Computed values

At the r²SCAN on r²SCAN+rVV10 geometries level, an N atom (in C4H10NSi; bonded to 2 C and Si) of reacted SiMe2(NMe2)2 (split into C4H10NSi (on Ti), 2 × H (on Ti) and C2H6N (on Ti)) on bare Ti(0001) (coverage 0.84 per nm²) (remark: other products may be lower) shows a Q_Bader of N (ground state) of -1.55 e. According to r²SCAN on r²SCAN+rVV10 geometries, an N atom (in C6H18HfN3; bonded to 2 C and Hf; one of 2 alike) of the adsorbed product of the step O-H* + Hf(NMe2)4 → O-Hf(NMe2)3* + HNMe2 on hydroxylated monoclinic ZrO2(001), with 7.5 bridging OH per nm² (coverage 0.93 per nm²) (remark: the product may have lower forms) has a Q_Bader of N (ground state) of -1.30 e, a Bader charge on N in the core-hole state, including the charge of the hole of -1.20 e, an adsorbate's uptake of Bader electrons in response to core ionisation (overstates the charge transfer) of 0.17 and a spread of the N 1s initial-state shifts across like atoms (highest minus lowest) of 0.05 eV.